Calculated properties

r²SCAN+rVV10 gives ordered BaGa0.5Al0.5 [R3m] a bulk modulus B_0 of 20 GPa.
DFT (r2SCAN) gives Mn5Sb4 [I4/m] a bulk modulus B_0 of 41 GPa.
DFT (r2SCAN) predicts that Ga2Co3Ge2 [Immm] has a bulk modulus B_0 of 153 GPa.
r²SCAN+rVV10 predicts that HgNO3I [Pnma] has a bulk modulus B_0 of 16 GPa.
DFT (r2SCAN) predicts that Hf2TiO6 [P42/mnm] has a bulk modulus B_0 of 229 GPa.
r²SCAN+rVV10 predicts that FeMnSe4 [P2/m] has a bulk modulus B_0 of 39 GPa.
DFT (r2SCAN) gives Ba2Sr3Al6 [P-6m2] a bulk modulus B_0 of 33 GPa.
DFT (r2SCAN) predicts that Mg9Sc2Y [R-3m] has a bulk modulus B_0 of 45 GPa.
DFT (r2SCAN) predicts that Al2Au3Pd2 [C2/m] has a bulk modulus B_0 of 153 GPa.
DFT (r2SCAN) gives Ga5NiLa3 [P-62m] a bulk modulus B_0 of 66 GPa.
DFT (r2SCAN) gives MgCu5O8 [F-43m] a bulk modulus B_0 of 180 GPa.
DFT (r2SCAN) gives antifluorite PdK2Cl6 a bulk modulus B_0 of 18 GPa.